Formula & Symmetry & Functional & Result \\
\hline
Na₃MoO₄Cl & No. 129 & DFT (r2SCAN) & theoretical min. direct gap 4.83 eV \\
MgRhH & No. 123 & DFT (PBEsol) & resistivity of a square wire of width 8 nm at 300 K 7.9 μΩ cm \\
Lu₃Nb₂C₅ & No. 166 & DFT (r2SCAN) & E_form -0.58 eV/atom \\
LiTlS & No. 129 & DD-r2SCANH with spin-orbit coupling & DD-r2SCANH minimum direct gap minus fundamental gap 0.53 eV \\